Computed values

NaPuCO5 in P6_3/mmc; PBEsol; computed band-gap energy 0.70 eV
FeCo4Pt6Ni in Pmm2; LDA; DOS within ~0.4 eV of EF 1.275 states/eV per atom; degree of spin polarisation around EF -37.61 %; highest spin magnetic moment among all atomic sites 2.741 μ_B